Simulation summary

orthorhombic InAsS3 (No. 36) by vdW-DF-cx -> cell volume per atom 21.5 Å³/atom
Sm2O2(CO3) (C2/c) by r²SCAN -> cell volume per atom 13.0 Å³/atom
TlMg2AlTe4 (I-42m) by r2SCAN+rVV10 -> cell volume per atom 32.5 Å³/atom
triclinic Li7Au2Ta15O44 (No. 1) by r2SCANh -> cell volume per atom 11.9 Å³/atom
Ag15Pd2Ir15S32 (Pm) by r2SCANh -> cell volume per atom 19.5 Å³/atom
Li3Pr4CuMo8O32 (C2) by r2SCANh -> cell volume per atom 12.8 Å³/atom
Rb2Na12Sr3Te10 (R-3m) by vdW-DF-cx -> cell volume per atom 35.0 Å³/atom
monoclinic MgAl6Si4C9 (No. 15) by HSEsol -> cell volume per atom 10.8 Å³/atom
RbTlCa6Nb16O32 (P2) by r²SCAN -> cell volume per atom 13.2 Å³/atom
hexagonal RbAl6Si2F27 (No. 194) by r²SCAN -> cell volume per atom 15.0 Å³/atom
Wadsley–Roth Nb9VO25 by r²SCAN -> cell volume per atom 13.6 Å³/atom
tetragonal Co2ZnSi (No. 123) by r²SCAN -> cell volume per atom 10.9 Å³/atom